First-principles data

Crystal	Symmetry	experiment	Method	Energy of formation [eV/atom]
Mn3ClF	P3m1	-	r2SCAN	-1.1
PbPdO2	Imma	-	PBE	-0.8
ScGa	Cmcm	-	PBE	-0.6
Li2ZnSi	F-43m	-	r2SCAN	-0.3
AlF3	Cmmm	AlF3 (R-3c): formation enthalpy -1510.4 kJ/mol, or -3.9136 eV/atom (single crystal, 298.15 K, fluorine combustion calorimetry)	HSE06	-3.7
Ce3TaO4Cl6	P63/m	-	r2SCAN+rVV10	-3.1
hexagonal WO3	P6/mmm	WO3 (distorted ReO3 type): formation enthalpy -200 kcal/mol, or -2.168 eV/atom (298 K)	PBE	-2.1
LiAlS2	I-42d	-	PBE0	-1.4